tungsten titanium silicide WTi2Si6 in C222
functional: DFT-PBEsol
formation energy: -0.6 eV per atom

Ag2ZrTeO6 in R3
functional: DFT-PBEsol
volume: 14 Å³ per atom

Ga2BAlN3As in Pm
functional: r2SCAN-L
volume: 12 Å³ per atom

intermetallic YMn2Pb2 in I4/mmm
functional: PET-OMat-S (machine-learned potential)
remark: not the ground state
volume: 24 Å³ per atom